DFT results

r²SCAN ΔSCF on HSE06 geometries predicts that an O atom (bonded to 1 Si at 1.59 Å and 1 Hf at 1.98 Å with an angle of 144°; 4.5 Å from the defect's centre; 1.3 Å into the amorphous SiO2 from the interface) at an O vacancy (charge 0; 0.6 Å into the amorphous SiO2 from the interface) in a stack of monoclinic HfO2(001) on amorphous SiO2 (remark: atoms' shifts narrowly missed their lab check; one small model of the interface) has a core-level O 1s binding-energy shift (relative to the same atom without the defect) of -0.05 eV.

r²SCAN on HSE06 geometries predicts that F incorporated on the O sublattice complexed with Ti incorporated on the Hf sublattice in ordered Hf0.5Zr0.5O2 in Pc (polar orthorhombic phase, Hf and Zr in alternate (001) planes, charge 0, spin 1/2, on the O site with 2 Hf and 1 Zr at a mean 2.11 Å, about C1 symmetry) has a net spin on all the F atoms of 0.01 electrons, a net spin on all the Hf atoms of 0.01 electrons, a net spin on all the O atoms of 0.06 electrons, a net spin on all the Ti atoms of 0.89 electrons and a net spin on all the Zr atoms of 0.03 electrons.

harmonic transition-state theory on optB88-vdW//rev-vdW-DF2 predicts that the reaction Ni(CH2CHCH2)(Cp)* + O* → Ni(Cp)* + CH2CHCH2O* on Ni(111) (remark: the same calculation in rev-vdW-DF2 missed its lab check on barriers; the path may rise further; only an estimate, as no saddle converged) has a log10 of the forward rate constant in s⁻¹ (200 °C, per site at unit coverages) of 7.7, a log10 of the forward rate constant in s⁻¹ (300 °C, per site at unit coverages) of 8.4, a log10 of the forward rate constant in s⁻¹ (400 °C, per site at unit coverages) of 8.9 and a log10 of the backward rate constant in s⁻¹ (300 °C, per site at unit coverages) of 1.6.

LAK on r²SCAN geometries gives an In atom (bonded to 5 O; 2.96 Å from the defect) at an O vacancy holding one H (charge +1; as H on metal; the missing O was bonded to 3 In; nearest metals In at 2.1 Å, In at 2.2 Å, In at 2.2 Å, In at 3.0 Å and In at 3.5 Å) in amorphous 4:1:1 indium-gallium-zinc oxide (remark: such values missed their lab check, which had only other elements; a learned potential made the glass) a quadrupole coupling C_Q of ¹¹⁵In of -162 MHz.

RPBE//rev-vdW-DF2 predicts that H abstraction from adsorbed AlH2Cp, giving adsorbed AlHCp and adsorbed H, on Al/Co-terminated CoAl(110) (remark: an adsorbate's ring lies on the surface, and has nearly left its metal) has an activation barrier from the adsorbed reactant of 0.04 eV.

r²SCAN with HSE06 band edges gives interstitial W in cubic Sc2O3 in Ia-3 (remark: a lower state may be missing; spin-orbit coupling matters here, and is left out; less sure for a partly filled d or f shell; an unsure finite-size correction; the host's gap may be too narrow) a transition level above valence band (+6/+5) of 1.47 eV, a transition level below conduction band (+6/+5) of 4.22 eV, a transition level above valence band (+5/+4) of 1.85 eV, a transition level below conduction band (+5/+4) of 3.84 eV, a transition level above valence band (+4/+3) of 2.32 eV and a transition level below conduction band (+4/+3) of 3.38 eV.

r2SCAN meta-GGA gives Ni3Si in Pm-3m (L12 structure, in tension along [111], other stresses relaxed) (remark: past the first instability in r2SCAN) a volume change (at 25% tensile strain) of 16.9 % and a volume change (at 27.5% tensile strain) of 18.9 %.

HSE06 on r²SCAN geometries gives an O atom (bonded to 2 In and 2 Zn at 1.94 to 2.17 Å) in amorphous oxide of In and Zn in the atomic ratio 1:2 (defect-free, quenched sample 3) (remark: such values missed their lab check; a learned potential made the glass) a quadrupole coupling C_Q of ¹⁷O of -1.78 MHz.

HSE06 hybrid DFT gives H_i in a-In-Ta-O (In:Ta = 5:1) (mean over sites) (remark: a learned potential made the glass; probably too shallow; leaves out levels buried in the valence band, so may be too shallow) a filled Kohn-Sham level of H relative to the conduction band minimum (charge -1) of -2.28 eV.

RPBE on rescaled r²SCAN geometries predicts that interstitial Ar (Ar_i) diffusion in TiSi2 in Cmcm (on the way Ar takes a site of Si and pushes that atom out) (remark: not checked against measurements; the lowest interstitial has a host atom off its site, which may take a high barrier to reach; the small cell strains the interstitial, raising its energy; the small cell strains the saddle, raising its energy; the barrier within one plane is at rougher settings; one hop wasn't confirmed by a DFT saddle, so a barrier may be higher; a lower path may have been missed; reaching this path from the most stable site may cost more) has a migration barrier for diffusion within the (010) plane (without zero-point energy) of 0.92 eV and a migration barrier for diffusion within the (010) plane (with zero-point energy from r2SCAN) of 0.90 eV.

r²SCAN+rVV10//rev-vdW-DF2 gives the reaction ZrCpCl3* + H* → ZrCl3* + CpH* on Si-terminated ZrSi2(021) (axes c < a < b) (remark: the same calculation in rev-vdW-DF2 missed its lab check; the saddle is only one stage's, and another may be higher; DFT didn't follow the whole path) an activation barrier from the separately adsorbed reactants of 2.32 eV.

RPBE//r²SCAN+rVV10 gives the ligand transfer F* + TiBr4 → Br* + TiFBr3, which hands Br to a top Ga atom (originally bonded to 3 F and 2 O) on β-Ga2O3(010) slab with a fluorinated surface holding 11.6 F per nm² (1.37 nm² cell) (remark: r2SCAN+rVV10 missed its lab check on barriers; a higher saddle may lie on the way; the surface is metastable, as it has a lower form) an activation barrier (from the adsorbed state) of 0.20 eV, a transition-state energy (relative to the separated reactants) of 0.28 eV and a reverse barrier (from the adsorbed products) of 0.05 eV.